Simulation summary

We ran r2SCAN with HSE06's shift on amorphous zirconium tungsten tantalum oxide (W/(Zr+W+Ta) = 0.21, Ta/(Zr+W+Ta) = 0.1) (remark: a learned potential made the glass) and found that its calculated Tauc gap energy E$_{T}$ is 4.126 eV and its refractive index (633 nm) is 2.160.
When amorphous Nb66Ta13Zn8Te13 oxide is calculated with r2SCAN with HSE06's shift (remark: a learned potential made the glass), the calculated Tauc gap energy E$_{T}$ is 4.152 eV and the refractive index (633 nm) is 2.132.
We ran r2SCAN with HSE06's shift on amorphous aluminum strontium oxide (Sr/(Al+Sr) = 0.26) (remark: a learned potential made the glass) and found that its calculated Tauc gap energy E$_{T}$ is 5.403 eV and its refractive index (633 nm) is 1.669.
We ran r2SCAN with HSE06's shift on amorphous Al69Hf31 oxynitride with 6% N (remark: a learned potential made the glass) and found that its calculated Tauc gap energy E$_{T}$ is 5.209 eV and its refractive index (633 nm) is 1.856.
When amorphous Ti30Si24Zr24Ge22 oxide is calculated with r2SCAN with HSE06's shift (remark: a learned potential made the glass), the calculated Tauc gap energy E$_{T}$ is 4.470 eV and the refractive index (633 nm) is 1.946.
We ran r2SCAN with HSE06's shift on amorphous SiAlON (24.2 at.% Si, 16.8 at.% Al, 30.1 at.% O and 28.9 at.% N) (remark: a learned potential made the glass) and found that its calculated Tauc gap energy E$_{T}$ is 4.998 eV and its refractive index (633 nm) is 1.803.
We ran r2SCAN with HSE06's shift on amorphous silicon calcium aluminum oxide (Ca/(Si+Ca+Al) = 0.16, Al/(Si+Ca+Al) = 0.11) (remark: a learned potential made the glass) and found that its calculated Tauc gap energy E$_{T}$ is 6.932 eV and its refractive index (633 nm) is 1.515.
When amorphous La72Al28 oxide is calculated with r2SCAN with HSE06's shift (remark: a learned potential made the glass), the calculated Tauc gap energy E$_{T}$ is 5.315 eV and the refractive index (633 nm) is 1.982.
When amorphous hafnium tantalum aluminum oxide (Hf$_{0.79}$Ta$_{0.11}$Al$_{0.1}$O$_{2.005}$) is calculated with r2SCAN with HSE06's shift (remark: a learned potential made the glass), the calculated Tauc gap energy E$_{T}$ is 5.108 eV and the refractive index (633 nm) is 2.073.
When amorphous Hf73Sr22Al5 oxide is calculated with r2SCAN with HSE06's shift (remark: a learned potential made the glass), the calculated Tauc gap energy E$_{T}$ is 5.576 eV and the refractive index (633 nm) is 1.972.
We ran r2SCAN with HSE06's shift on amorphous Bi52Al32Zr16 oxide (remark: a learned potential made the glass) and found that its calculated Tauc gap energy E$_{T}$ is 3.524 eV and its refractive index (633 nm) is 2.196.
When amorphous Al43Si21Hf18Ta18 oxide is calculated with r2SCAN with HSE06's shift (remark: a learned potential made the glass), the calculated Tauc gap energy E$_{T}$ is 5.157 eV and the refractive index (633 nm) is 1.814.
We ran r2SCAN with HSE06's shift on amorphous SiMgON (35.9 at.% Si, 5.8 at.% Mg, 19.8 at.% O and 38.5 at.% N) (remark: a learned potential made the glass) and found that its calculated Tauc gap energy E$_{T}$ is 4.958 eV and its refractive index (633 nm) is 1.866.
We ran r2SCAN with HSE06's shift on amorphous Al36Na31Si17Zr16 oxide (remark: a learned potential made the glass) and found that its calculated Tauc gap energy E$_{T}$ is 5.871 eV and its refractive index (633 nm) is 1.647.
When amorphous HfScON (20.5 at.% Hf, 16.1 at.% Sc, 59.5 at.% O and 3.8 at.% N) is calculated with r2SCAN with HSE06's shift (remark: a learned potential made the glass), the calculated Tauc gap energy E$_{T}$ is 4.526 eV and the refractive index (633 nm) is 2.135.
When amorphous B55Si45 oxide is calculated with r2SCAN with HSE06's shift (remark: a learned potential made the glass), the calculated Tauc gap energy E$_{T}$ is 8.208 eV and the refractive index (633 nm) is 1.464.
When amorphous silicon boron phosphorus oxide (B/(Si+B+P) = 0.34, P/(Si+B+P) = 0.06) is calculated with r2SCAN with HSE06's shift (remark: a learned potential made the glass), the calculated Tauc gap energy E$_{T}$ is 8.139 eV and the refractive index (633 nm) is 1.458.
When amorphous Ta67La33 oxide is calculated with r2SCAN with HSE06's shift (remark: a learned potential made the glass), the calculated Tauc gap energy E$_{T}$ is 4.916 eV and the refractive index (633 nm) is 2.043.
We ran r2SCAN with HSE06's shift on amorphous tin tungsten indium oxide (W/(Sn+W+In) = 0.13, In/(Sn+W+In) = 0.12) (remark: a learned potential made the glass) and found that its calculated Tauc gap energy E$_{T}$ is 2.935 eV and its refractive index (633 nm) is 2.078.
When amorphous Al50Si24Zr20Y6 oxynitride with 31% N is calculated with r2SCAN with HSE06's shift (remark: a learned potential made the glass), the calculated Tauc gap energy E$_{T}$ is 4.092 eV and the refractive index (633 nm) is 1.960.
We ran r2SCAN with HSE06's shift on amorphous As27Ge25Te48 (remark: a learned potential made the glass; this method failed a lab check: Tauc gap, between like materials) and found that its calculated Tauc gap energy E$_{T}$ is 0.629 eV.
When amorphous Zr-Ti-O (cation ratio Zr:Ti = 62:38) is calculated with r2SCAN with HSE06's shift (remark: a learned potential made the glass), the calculated Tauc gap energy E$_{T}$ is 4.298 eV and the refractive index (633 nm) is 2.278.
When amorphous AlSiYON (21.6 at.% Al, 14.9 at.% Si, 2.7 at.% Y, 49.8 at.% O and 10.9 at.% N) is calculated with r2SCAN with HSE06's shift (remark: a learned potential made the glass), the calculated Tauc gap energy E$_{T}$ is 5.267 eV and the refractive index (633 nm) is 1.710.
We ran r2SCAN with HSE06's shift on amorphous silicon aluminum boron zirconium oxide (Al/(Si+Al+B+Zr) = 0.16, B/(Si+Al+B+Zr) = 0.14, Zr/(Si+Al+B+Zr) = 0.07) (remark: a learned potential made the glass) and found that its calculated Tauc gap energy E$_{T}$ is 6.170 eV and its refractive index (633 nm) is 1.517.
We ran r2SCAN with HSE06's shift on amorphous S-Se-As (34 at.% Se and 27 at.% As, balance S) (remark: a learned potential made the glass; this method failed a lab check: Tauc gap, between like materials) and found that its calculated Tauc gap energy E$_{T}$ is 1.784 eV.
When amorphous Si51Al49 oxynitride with 6% N is calculated with r2SCAN with HSE06's shift (remark: a learned potential made the glass), the calculated Tauc gap energy E$_{T}$ is 5.997 eV and the refractive index (633 nm) is 1.577.
When amorphous zirconium tantalum oxide (Ta/(Zr+Ta) = 0.39) is calculated with r2SCAN with HSE06's shift (remark: a learned potential made the glass), the calculated Tauc gap energy E$_{T}$ is 4.807 eV and the refractive index (633 nm) is 2.180.
We ran r2SCAN with HSE06's shift on amorphous Sb22Ag9Te69 (remark: a learned potential made the glass; this method failed a lab check: Tauc gap, between like materials) and found that its calculated Tauc gap energy E$_{T}$ is 0.475 eV.
When amorphous indium tin germanium zinc oxide (Sn/(In+Sn+Ge+Zn) = 0.27, Ge/(In+Sn+Ge+Zn) = 0.23, Zn/(In+Sn+Ge+Zn) = 0.15) is calculated with r2SCAN with HSE06's shift (remark: a learned potential made the glass), the calculated Tauc gap energy E$_{T}$ is 2.344 eV and the refractive index (633 nm) is 2.019.
We ran r2SCAN with HSE06's shift on amorphous Se-As-In (32 at.% As and 5 at.% In, balance Se) (remark: a learned potential made the glass; this method failed a lab check: Tauc gap, between like materials) and found that its calculated Tauc gap energy E$_{T}$ is 1.520 eV.
When amorphous Te-As-Si (35 at.% As and 14 at.% Si, balance Te) is calculated with r2SCAN with HSE06's shift (remark: a learned potential made the glass; this method failed a lab check: Tauc gap, between like materials), the calculated Tauc gap energy E$_{T}$ is 0.953 eV.
We ran r2SCAN with HSE06's shift on amorphous hafnium aluminum oxide (Hf$_{0.92}$Al$_{0.08}$O$_{1.96}$) (remark: a learned potential made the glass) and found that its calculated Tauc gap energy E$_{T}$ is 5.505 eV and its refractive index (633 nm) is 2.074.